Simulation summary

According to r²SCAN, Ti3PdC [Imma] has an ε1 at 633 nm of 5.6 and an ε2 at 633 nm of 19. At the r2SCAN shifted to the HSE06 gap level, LaScS3 [Pnma] shows a long-wavelength refractive index of 2.74, an optical dielectric constant of 7.51, a refractive index at 589 nm of 3.03, a long-wavelength birefringence of 0.060, a double refraction for 589 nm light of 0.071 and a direct optical absorption onset E_onset at 1 μm⁻¹ of 2.44 eV. At the r2SCAN+rVV10 level, RaPb2P2 [R-3m] shows a linear pressure coefficient of Eg of 24.5 meV/GPa, a computed dE_g/d ln V of -0.88 eV, a computed direct-gap volume deformation potential aV of -0.88 eV and a bulk modulus B of 35.9 GPa. According to r²SCAN, Ca2Ni16Zn [R3m] has a Ni 3d PDOS per atom integrated over occupied states of 8.9, an occupied Ni 3d band centre relative to EF of -2.09 eV, a Zn 3d PDOS per atom integrated over occupied states of 10 and an occupied Zn 3d band centre relative to EF of -7.46 eV. According to r²SCAN, ScTa6C3S6 [C2/m] has a ⟨ε2^inter⟩ (800–2500 nm) of 14. According to r²SCAN, Ca2Cd2As3 [C2/m] has a computed E_gap of 0.64 eV. According to r²SCAN, Pb2As3O6Br [P21/m] has a convex hull distance ΔE_hull of 0.0 meV/atom, an atomization energy per atom of 4.04 eV/atom, a density of 5.87 g/cc and a formation energy with SOC of -1.271 eV/atom. According to r²SCAN, Mg6MnRh5 [Cmmm] has an average volume per atom of 15.2 Å3/atom.